According to PBEsol ΔSCF on r2SCAN+rVV10 geometries, a surface Ru atom (bonded to H and 9 Ru; 1.2 Å below the adsorbate-free surface's top heavy atom) beside intact adsorbed butanal on Ru(0001)-(2×2) with 0.25 ML of O in hcp sites (surface coverage 0.99 nm⁻²) (remark: its lab check passed, but had no case like this) has a core-level Ru 3d5/2 binding energy (from the Fermi level, calibrated to one measured line) of 279.63 eV and a core-level Ru 3d5/2 binding-energy shift (relative to the substrate's own line) of -0.37 eV.

According to RPBE ΔSCF on r2SCAN+rVV10 geometries, a surface Ru atom (bonded to 6 Al and 4 Ru, and to Hf and I of the adsorbate; 0.1 Å above the adsorbate-free surface's top heavy atom; one of 2 alike) beside intact adsorbed HfI4 on bare (110) face of RuAl (surface coverage 1.00 nm⁻²) (remark: its lab check passed, but had no case like this; partly dissociated, with a bond stretched by over 18%; its calibration, in a metal, may not carry over) has a core-level Ru 3d5/2 binding energy (from the Fermi level, calibrated to one measured line) of 279.05 eV.